Simulation summary

beta-carborundum, C-site In, RTA at 300 K, q = +2, S = 3/2, n_def = 1×10²⁰ cm⁻³, without phonon–carrier scattering by PBEsol (partly with r2SCAN force constants) + T-matrix and Boltzmann transport (remark: the same calculation in r2SCAN missed its lab check on dopants that give free carriers; the defect's scattering is probably a little low; leaves out scattering by the defect's spin or reorientation; may not be converged in the phonon mesh; from a small supercell, whose images affect the defect strongly) -> upper cutoff frequency for 50% of the cumulative phonon thermal conductivity 4.5 THz, phonon mean free path at 50% cumulative thermal conductivity 210 nm
gallium monoarsenide (GaAs), Ga-site Nb, neutral charge state, spin moment 2 μB, defect density 1×10²⁰ cm⁻³, within the RTA at 300 K by r2SCAN + T-matrix and Boltzmann transport (remark: this method missed its lab check; leaves out scattering by the defect's spin or reorientation) -> upper cutoff frequency for 50% of the cumulative phonon thermal conductivity 1.6 THz, phonon mean free path at 50% cumulative thermal conductivity 160 nm
wurtzite AlN in P63mc, interstitial Mn, charge +1, no free-carrier scattering, 1e20 defects/cm³, 300 K, relaxation-time approximation by r2SCAN + T-matrix and Boltzmann transport (remark: this method missed its lab check on dopants that give free carriers; the defect's scattering is probably a little low) -> upper cutoff frequency for 50% of the cumulative phonon thermal conductivity 3.7 THz, phonon mean free path at 50% cumulative thermal conductivity 380 nm